Calculated properties

At the HSE06 level, Al1 Sb1 Te1 Zn1 in R3m shows a calculated direct gap E_g^dir of 2.05 eV.
At the G0W0 with the Bethe-Salpeter equation (from r²SCAN) level, Sr2ZrGeO6 in Fm-3m shows a calculated G0W0+BSE optical gap of 5.89 eV, an energy of the lowest-lying direct excitonic state at the G₀W₀+BSE level of 5.89 eV and a calculated binding energy of the exciton associated with the optical gap of 0.72 eV.
According to PBE, the barium iridium phosphide BaIr2P2 in I4/mmm has a compression modulus of 100 GPa.
According to r2SCAN, the rubidium calcium aluminum fluoride RbCaAlF6 in F-43m has a magnetization M of 0.00 Bohr magnetons per atom.
At the r2SCAN level, TlPb2Bi intermetallic in I-4m2 shows a D_calc of 10.96 g/cc, a cohesion energy of 2.49 eV per atom and a DOS at the Fermi level of 0.47 per eV per atom.
According to r2SCAN, the barium calcium iridium nitride Ba2Ca5Ir3N8 in P4mm has a formation enthalpy of -0.65 eV per atom.
At the HSE06 level, Mn2 O5 P1 in C2/c shows a maximum atomic magnetic moment μ_max of 4.24 Bohr magnetons, a saturation magnetic polarisation J_s of 0.00 T and a lowest energy among non-FM spin configurations, referenced to FM of -58 meV per magnetic atom.
At the DD-r²SCANH with spin-orbit coupling level, the sodium lutetium selenide NaLuSe2 in R-3m shows a calculated electronic band gap of 3.17 eV.
According to r2SCAN, the scandium tin niobium oxide ScSn2NbO6 in R3m has an atomic volume of 13.9 Å^3/atom.
According to r2SCAN, the chromium nitride CrN in P21/m has a formation enthalpy of -0.62 eV per atom. Experimentally, CrN (Fm-3m) has a formation enthalpy of -123.1 kJ/mol, or -0.6379 eV/atom (298 K).
According to r2SCAN, Ta3Mo2Ni2C3 in I4/mmm has a D_calc of 12.24 g/cc, a cohesion energy of 7.10 eV per atom and a DOS at the Fermi level of 0.47 per eV per atom.
At the HSE06 level, the thallium tin sulfide Tl2Sn2S3 in C2/c shows a calculated direct gap E_g^dir of 1.32 eV.